Calculated properties

According to AFQMC on cohesion (against r²SCAN), Mg3GaN3 (space group P2/m) has a ΔE_coh (AFQMC − DFT) of -0.02 eV per atom.
At the AFQMC on cohesion (against r²SCAN+rVV10) level, zincblende aluminum monophosphide (space group F-43m) shows a ΔE_coh (AFQMC − DFT) of -0.06 eV per atom.
According to AFQMC on cohesion (against r²SCAN), MgWN2 (space group R3m) has a ΔE_coh (AFQMC − DFT) of 0.27 eV per atom.
At the AFQMC on cohesion (against r²SCAN+rVV10) level, In2GeSe4 (space group C2/m) shows a ΔE_coh (AFQMC − DFT) of -0.09 eV per atom.
According to AFQMC on cohesion (against r²SCAN), MgMoN2 (space group P63/mmc) has a ΔE_coh (AFQMC − DFT) of 0.23 eV per atom.
At the AFQMC on cohesion (against r²SCAN+rVV10) level, LiYTeS (space group R3m) shows a ΔE_coh (AFQMC − DFT) of -0.01 eV per atom.
At the AFQMC on cohesion (against r²SCAN) level, Na2ZnBe2O4 (space group Cm) shows a ΔE_coh (AFQMC − DFT) of -0.06 eV per atom.
At the AFQMC on cohesion (against r²SCAN+rVV10) level, chalcopyrite lithium aluminum ditelluride shows a ΔE_coh (AFQMC − DFT) of -0.04 eV per atom.
According to AFQMC on cohesion (against r²SCAN+rVV10), 2H-WTe2 (space group P63/mmc) has a ΔE_coh (AFQMC − DFT) of 0.15 eV per atom.
According to AFQMC on cohesion (against r²SCAN), CaMgO2 (space group Pmmn) has a ΔE_coh (AFQMC − DFT) of -0.11 eV per atom.
According to AFQMC on cohesion (against r²SCAN), strontium fluorotitanate (space group I4/m) has a ΔE_coh (AFQMC − DFT) of -0.12 eV per atom.
At the AFQMC on cohesion (against r²SCAN) level, AgBS2 (space group I-42d) shows a ΔE_coh (AFQMC − DFT) of 0.02 eV per atom.